DFT results

formula & case & theory & remark & result \\
\hline
low quartz (SiO$_{2}$) & Si vacancy defect, charge -1, spin 1/2, about C1 symmetry, nucleus: O with 1 O at 1.44 Å and 1 Si at 1.64 Å, 2.62 Å from the atom with the most spin & PBEsol on HSE06 geometries & this charge is never the stable one & isotropic part of the ¹⁷O hyperfine tensor -25.5 MHz; oxygen-17 anisotropic hyperfine constant b, defined by A∥ = a + 2b -22.9 MHz; ¹⁷O C$_{Q}$ -14.7 MHz; net spin within the atom's Voronoi cell 0.132 electrons \\
a-InGaZnO$_{4}$ at a low density of 5.24 g/cm³ & O atom (neighbours Zn at 1.94 Å (which has 4 O), Zn at 2.05 Å (4 O), In at 2.11 Å (4 O), In at 2.41 Å (6 O)), quenched sample no. 4, free of defects, convolved with a 1 eV broadening function, energies calibrated on the observed peak of ZnO & r2SCAN with half a core hole & not checked against measurements; a learned potential made the glass & O K-edge XANES peak height (absolute cross section, peak 1 of 2) 1.36 Mb; O K-edge absorption cross section at the 2nd of 2 peaks 0.45 Mb \\